{"compound": "CuO", "space_group": "P42/mmc, #131", "method": "PBE", "elastic constant C13 [GPa]": 119.4, "elastic constant C33 [GPa]": 329.9, "elastic constant C44 [GPa]": 2.82}
{"compound": "ordered Si0.5Sn0.5", "space_group": "R-3m, #166", "method": "LDA", "elastic constant C13 [GPa]": 37.45, "elastic constant C33 [GPa]": 130.4, "elastic constant C44 [GPa]": 31.10, "Poisson's ratio (Hill average)": 0.289, "Vickers hardness (empirical estimate) [GPa]": 4.401, "longitudinal speed of sound in a polycrystal [km/s]": 4.555}
{"compound": "ZrSSe", "space_group": "P3m1, #156", "method": "PBE+D3(BJ)", "elastic constant C13 [GPa]": 9.85, "elastic constant C33 [GPa]": 49.24, "elastic constant C44 [GPa]": 14.01, "Poisson's ratio (Hill average)": 0.214}
{"compound": "HfSi4C5", "space_group": "I-4, #82", "method": "PBEsol", "elastic constant C13 [GPa]": 151.8, "elastic constant C33 [GPa]": 316.5, "elastic constant C44 [GPa]": 132.8}